{"compound": "initially bare amorphous HfO2, with O replaced by 2 Cl at 7.5 per nm²", "system": "recoil ejection of HfCl3 from the surface, kick along the outward normal to the group HfCl3 as a whole, which has 3 Hf-Cl bonds to the surface and whose Hf lies 1.39 Å below the highest atom, 1.19 nm² cell at 0 K, one trajectory after a recoil of 4.456 eV, the departing fragment being the kicked atoms with any ligands that hung on them, less any that have broken away", "method": "r2SCAN molecular dynamics", "remark": "a learned potential made the glass", "kinetic energy of the departing fragment along the surface normal at t = 266.04 fs [eV]": 1.49, "kinetic energy of the departing fragment along the surface normal at t = 317.03 fs [eV]": 1.18, "kinetic energy of the departing fragment along the surface normal at t = 377.03 fs [eV]": 1.16, "kinetic energy of the departing fragment along the surface normal at t = 437.03 fs [eV]": 0.90, "kinetic energy of the departing fragment along the surface normal at t = 497.03 fs [eV]": 0.91, "kinetic energy of the departing fragment along the surface normal at t = 560.03 fs [eV]": 1.02}
{"compound": "fluorinated anatase TiO2(001), with 4.7 terminal F per nm²", "system": "recoil ejection of TiF from the surface, kick along the outward normal to the group TiF as a whole, which has 4 Ti-O bonds to the surface and whose Ti lies 1.45 Å below the highest atom, 1.28 nm² cell at 0 K, one trajectory after a recoil of 15.42 eV, the departing fragment being the kicked atoms with any ligands that hung on them, less any that have broken away", "method": "r2SCAN molecular dynamics", "kinetic energy of the departing fragment along the surface normal at t = 94.18 fs [eV]": 2.65, "kinetic energy of the departing fragment along the surface normal at t = 111.55 fs [eV]": 2.82, "kinetic energy of the departing fragment along the surface normal at t = 131.7 fs [eV]": 1.71}
{"compound": "(10-10) surface of wurtzite ZnO, originally clean, then Cl-substituted (O replaced by 2 Cl, 1.5 per nm²)", "system": "recoil ejection of Zn from the surface, kick along the outward normal to the Zn atom, which has 2 Zn-O and 2 Zn-Cl bonds to the surface and lies 2.85 Å below the highest atom, 1.34 nm² cell at 0 K, one trajectory after a recoil of 13.85 eV, the departing fragment being the kicked atoms with any ligands that hung on them, less any that have broken away", "method": "r2SCAN molecular dynamics", "kinetic energy of the departing fragment along the surface normal at t = 8.43 fs [eV]": 12.76, "kinetic energy of the departing fragment along the surface normal at t = 17.53 fs [eV]": 10.78, "kinetic energy of the departing fragment along the surface normal at t = 25.57 fs [eV]": 9.90, "kinetic energy of the departing fragment along the surface normal at t = 35.45 fs [eV]": 9.18, "kinetic energy of the departing fragment along the surface normal at t = 45.85 fs [eV]": 7.94, "kinetic energy of the departing fragment along the surface normal at t = 55.38 fs [eV]": 6.82}
{"compound": "clean W(110) + 7.1 H/nm²", "system": "recoil ejection of WH from the surface, kick along the outward normal to the group WH as a whole with ligands that it shared with its neighbours, which has 10 W-W, 2 W-H and 2 H-W bonds to the surface and whose W lies 1.07 Å below the highest atom, 0.85 nm² cell at 0 K, one trajectory after a recoil of 11.43 eV, the departing fragment being the kicked atoms with any ligands that hung on them, less any that have broken away", "method": "r2SCAN molecular dynamics", "kinetic energy of the departing fragment along the surface normal at t = 167.08 fs [eV]": 1.24, "kinetic energy of the departing fragment along the surface normal at t = 215.22 fs [eV]": 0.86, "kinetic energy of the departing fragment along the surface normal at t = 267.94 fs [eV]": 0.74}
{"compound": "initially bare monoclinic ZrO2(-111), then modified (O replaced by 2 Br: 6.8 per nm²)", "system": "recoil ejection of ZrBr3 from the surface, kick along the outward normal to the group ZrBr3 as a whole, which has 3 Zr-Br bonds to the surface and whose Zr lies 2.12 Å below the highest atom, 1.33 nm² cell at 0 K, one trajectory after a recoil of 2.348 eV, the departing fragment being the kicked atoms with any ligands that hung on them, less any that have broken away", "method": "r2SCAN molecular dynamics", "remark": "may be off, as the trajectory didn't conserve energy well", "kinetic energy of the departing fragment along the surface normal at t = 545.03 fs [eV]": 0.26, "kinetic energy of the departing fragment along the surface normal at t = 701.02 fs [eV]": 0.15}